Computed values

P63mc 4H-SiC with 0.781% substitution of C by In (3.8×10²⁰ cm⁻³), periodic neutral impurity centers of 3m symmetry, hexagonal site with a first shell of 4 Si, pristine r2SCAN lattice vectors, non-SOC calculation by LAK on r²SCAN geometries (remark: not checked against measurements; another form is close in energy, and other methods may prefer it) -> In share of the CB edge 2.0 %, CB edge exchange splitting (minority spin minus majority spin) 0.007 eV